DFT results

Compound & Case & Theory & Remark & log10 of the W(110)/SiO2 uptake rate ratio at 150 °C & log10 of the W(110)/SiO2 uptake rate ratio at 250 °C & log10 of the W(110)/SiO2 uptake rate ratio at 350 °C \\
\hline
bare W(110) versus amorphous SiO2 with 4.1 OH per nm² & initial uptake of HfCl4 after the inhibitor trimethoxy(phenyl)silane (100 Pa; a layer with a one-molecule gap in each cell wherever it stays), precursor at 10 Pa & transition-state theory on optB88-vdW//r²SCAN+rVV10 (no better than guessing on published processes) & r2SCAN+rVV10 missed its lab check on sticking probabilities; first steps on ideal surfaces, not a film's selectivity; one patch of a glass that a learned potential made; the slab has a lower form; this approach missed its lab check on selectivity; uptake on W(110) may be too high & 0.0 & 0.0 & 0.0 \\